Computed values

## TiNb2Mo in P4/mmm
r²SCAN results
net moment: 0.00 μB/atom

## PuBe4H12 in No. 204
r²SCAN results
net moment: 0.00 μB/atom

## La6FeTe2 in No. 189
r²SCAN+rVV10 results
net moment: 0.00 μB/atom

## Sc5Al2Bi in No. 140
r²SCAN results
net moment: 0.00 μB/atom

## Rb2N2Cl in No. 12
r²SCAN+rVV10 results
net moment: 0.00 μB/atom

## K8PuO6 in No. 148
r²SCAN+rVV10 results
net moment: 0.13 μB/atom

## Sr8IrAg2 in No. 12
r²SCAN+rVV10 results
net moment: 0.06 μB/atom

## HfCoGe in No. 189
r²SCAN results
net moment: 0.00 μB/atom

## Fe3O4 in No. 10
r²SCAN+U results
net moment: 0.71 μB/atom
experiment: Fe3O4 (magnetite): saturation moment per atom 0.586 μB (saturation moment per formula unit, 0 K)

## NiRh2Pt in No. 139
r²SCAN results
net moment: 0.58 μB/atom

## Ca6As3O2 in I4/mmm
r²SCAN results
net moment: 0.00 μB/atom

## CuMgGe2O6 in No. 15
r²SCAN results
net moment: 0.00 μB/atom

## Rb3Ba2NpO6 in No. 12
r²SCAN+U results
net moment: 0.17 μB/atom

## LiCo2P3O10 in No. 11
r²SCAN+U results
net moment: 0.00 μB/atom

## Cs3Sr2PuO6 in No. 12
r²SCAN results
net moment: 0.00 μB/atom

## Y3Co2Si2 in No. 57
r²SCAN results
net moment: 0.00 μB/atom